Calculated properties

| crystal | system | functional | germanium–chlorine Wiberg bond order (WBO) | Ge–OH2 Wiberg bond index |
|---|---|---|---|---|
| neutral complex [GeCl2(H2O)] in water | trig. pyramidal, 2S + 1 = 1 | ωB97M-V/SMD//B3LYP-D4 with no outer waters | 0.83 | 0.38 |